DFT results

CsRb2LaI6 (R3) was studied in HSE, where its calculated smallest direct gap equals 4.803 eV.

Rb2PdOSe (Imm2) (sheared by +1.8% between the [010] and [001] axes) was studied in HSE, where its calculated smallest direct gap equals 2.798 eV, its energy relative to the unstrained cell equals 0.141 meV/atom and its shear stress equals 0.104 GPa.

Within PET-OMat-S+D3(BJ) (machine-learned potential), CsRbPb2I6 (Pmn21) is found to have an energy of formation of -1.31 eV per atom.

Within BEEF-vdW, TiRuCoGa (F-43m) (under an applied pressure of 4 GPa) (remark: without LO-TO splitting) is found to have a top optical phonon of 259 cm⁻¹.